{"compound": "BN", "space_group": "F-43m", "system": "Cu on B's site, charge -1, spin 1/2, about Cs symmetry, nucleus: N with 3 B at 1.49 to 1.51 Å and 1 Cu at 1.81 Å, 1.81 Å from the atom with the most spin", "method": "HSE06", "smallest-magnitude principal value of the ¹⁴N hyperfine tensor [MHz]": 2.19, "intermediate-magnitude principal value of the ¹⁴N hyperfine tensor [MHz]": 2.28, "principal ¹⁴N hyperfine coupling constant of largest magnitude [MHz]": 19.4, "part of the ¹⁴N hyperfine constant a_iso due to core-electron spin polarization [MHz]": -5.14}
{"compound": "GaN (gallium nitride)", "system": "gallium-site cadmium, charge 0, spin 1/2, about Cs symmetry, nucleus: N with 3 Ga at 1.94 to 1.95 Å and 1 Cd at 2.26 Å, with the most spin", "method": "HSE06", "smallest-magnitude principal value of the ¹⁴N hyperfine tensor [MHz]": -6.31, "intermediate-magnitude principal value of the ¹⁴N hyperfine tensor [MHz]": -6.35, "principal ¹⁴N hyperfine coupling constant of largest magnitude [MHz]": 74.6, "part of the ¹⁴N hyperfine constant a_iso due to core-electron spin polarization [MHz]": -27.6}
{"compound": "wurtzite AlN", "space_group": "P63mc", "system": "Sb on N's site, charge +2, spin 1, about Cs symmetry, nucleus: N with 4 Al at 1.87 to 1.91 Å, 2.99 Å from the atom with the most spin, mean of 2 alike", "method": "HSE06", "smallest-magnitude principal value of the ¹⁴N hyperfine tensor [MHz]": 6.22, "intermediate-magnitude principal value of the ¹⁴N hyperfine tensor [MHz]": 6.26, "principal ¹⁴N hyperfine coupling constant of largest magnitude [MHz]": 15.4, "part of the ¹⁴N hyperfine constant a_iso due to core-electron spin polarization [MHz]": -2.90}